Si (elemental silicon), defect pair of an Au substitutional and a S substitutional, charge state +1, S = 1, approximately C_3v symmetry by DD-PBE0 on HSE06 geometries (remark: the ground state is unsure) => spin population summed over all Au atoms 0.36 electrons, spin population summed over all S atoms 0.02 electrons, spin population summed over all Si atoms 1.62 electrons